Computed values

A Si atom (bonded to H and 3 C, and to Hf of the surface) of intact adsorbed SiHMe3 on clean (001) face of HfO2 in the monoclinic phase (adsorption density 0.95 nm⁻²) was studied in r2SCAN ΔSCF on r2SCAN+rVV10 geometries (remark: not checked against measurements; the surface is metastable, as it has a lower form; at best metastable, as a reacted form is lower), where its core-level Si 2p3/2 binding-energy shift (relative to Si bonded to H and 3 C in gaseous SiHMe3) equals 0.40 eV, its initial-state part of the Si 2p3/2 shift (relative to Si bonded to H and 3 C in gaseous SiHMe3) equals 1.61 eV and its final-state (screening) part of the Si 2p3/2 shift (relative to Si bonded to H and 3 C in gaseous SiHMe3) equals -1.21 eV.